Calculated properties

According to PBEsol, Ca1 Cu1 O1 Se1 (Cmcm) (remark: doubtful: it includes the strain energy of another functional's geometry) has an enthalpy of formation of -1.36 eV/atom.
At the SevenNet-0 (machine-learned potential) level, BaZrIn3Sn3 (P4mm) (remark: doubtful: it relaxed to a cell whose proportions differ from the given one's by over 8%) shows an enthalpy of formation of -0.30 eV/atom.
At the PBE level, Mg6 O8 Si1 (P6_3mc) (remark: doubtful: it includes the strain energy of another functional's geometry) shows an enthalpy of formation of -2.03 eV/atom.
At the LDA level, In1 Rb1 S2 (I-42d) (remark: doubtful: it includes the strain energy of another functional's geometry) shows an enthalpy of formation of -1.09 eV/atom.
At the AM05 level, Cl1 F2 N1 Ru2 (Pmmm) (remark: doubtful: it includes the strain energy of another functional's geometry) shows an enthalpy of formation of -0.50 eV/atom.
At the PBEsol level, W2F5 (P4/mmm) shows an enthalpy of formation of -1.29 eV/atom.
According to rSCAN, Al2 Mo3 Nb3 (Pmm2) (remark: doubtful: it includes the strain energy of another functional's geometry) has an enthalpy of formation of -0.23 eV/atom.
According to PBE+U, VRu2O6 (C2/c) has an enthalpy of formation of -1.68 eV/atom.
At the revPBE level, Mo1 O6 W1 (Cmm2) (remark: doubtful: it includes the strain energy of another functional's geometry) shows an enthalpy of formation of -1.92 eV/atom.
According to LDA, I6 Te1 Tl2 (Fm-3m) has an enthalpy of formation of -0.60 eV/atom.
According to PET-OMat-S (machine-learned potential), As1 In4 P3 (Cm) has an enthalpy of formation of -0.23 eV/atom.
At the WC level, Ba2 S6 Sb1 Ti1 (P-3m1) (remark: doubtful: it includes the strain energy of another functional's geometry) shows an enthalpy of formation of -1.31 eV/atom.
According to SevenNet-0 (machine-learned potential), TaMoCo6 (P4/mmm) has an enthalpy of formation of -0.13 eV/atom.
According to r2SCAN+rVV10, VPtS4 (P2/m) (remark: doubtful: it includes the strain energy of another functional's geometry) has an enthalpy of formation of -0.71 eV/atom.
At the r2SCAN level, Be5Hf (P6/mmm) (remark: doubtful: it includes the strain energy of another functional's geometry) shows an enthalpy of formation of -0.25 eV/atom.
According to LAK, Hf1 O1 Te1 (P3m1) (remark: doubtful: it includes the strain energy of another functional's geometry) has an enthalpy of formation of -1.97 eV/atom.
At the PET-OMat-S (machine-learned potential) level, RbNaGeAs2 (Ima2) shows an enthalpy of formation of -0.31 eV/atom.
According to PET-OMat-S (machine-learned potential), Ag2 Co1 Cu1 (P-6m2) has an enthalpy of formation of 0.29 eV/atom.
According to LDA, Zr4GeAs7 (Pm) (remark: doubtful: it includes the strain energy of another functional's geometry) has an enthalpy of formation of -0.91 eV/atom.
Experimentally, La2Al2O6 (R-3c) has a formation enthalpy of -3588 kJ/mol (298 K). At the PBE level, Al1 La1 O3 (P3m1) (remark: doubtful: it includes the strain energy of another functional's geometry) shows an enthalpy of formation of -2.70 eV/atom.
According to LDA, Ni1 Sb1 Te4 (P2/m) has an enthalpy of formation of -0.05 eV/atom.
At the r2SCAN level, InGaC3N6 (R3c) shows an enthalpy of formation of -0.08 eV/atom.
At the SevenNet-l3i5 (machine-learned potential) level, Bi3 Sb1 Se3 Te3 (Cm) shows an enthalpy of formation of -0.28 eV/atom.
According to PBE, Ga1 Pb1 Ta6 (Pm-3) has an enthalpy of formation of 0.12 eV/atom.